Crystal & Space group & Case & Functional & Calculated smallest direct gap [eV] & Energy relative to the unstrained cell [meV/atom] & Uniaxial stress, positive in tension [GPa] \\
\hline
Zr$_3$PtS$_6$Se$_2$ & R$\bar{3}$m, rhombohedral & -1.6% uniaxial strain along [0001] & hybrid DFT (HSE06) & 1.081 & 1.416 & -1.147 \\